DFT results

Compound, Symmetry, System, Method, Largest Si–ligand distance in the first coordination shell [Å], Strain perpendicular to the (001) plane [%]
Sn5GeSi3C, Cm, (001)-plane biaxial strain: -4.5%, r²SCAN, 2.613, 3.659